First-principles data

DFT-r2SCAN run on CdSnO3 (space group P21/m), (010) surface, 6.5 Å film finished: electron affinity = 5.02 eV
DFT-r2SCAN run on Ta8Pt (space group Fmmm), W-for-Ta substitution (W_Ta) (next to 8 Ta), sublattice concentration 1/32 finished: a = 4.650 Å, unit-cell edge length b = 9.903 Å, lattice parameter c = 13.70 Å, ⟨dNN⟩ (dopant site, 8-fold coordination) = 2.802 Å, ΔV_atom/V_atom = -0.351 %
r2SCAN+D3(BJ) run on PtNb2S6 (space group C2/m) finished: a = 11.84 Å, unit-cell edge length b = 3.271 Å, lattice parameter c = 9.916 Å, theoretical density = 5.506 g/cm^3, mean nearest-neighbour (NN) spacing = 2.396 Å, β (conventional cell) = 115.8 °
DFT-HSE06 run on Mn2CoS5O (space group Cm) finished: calculated band-gap energy = 0.00 eV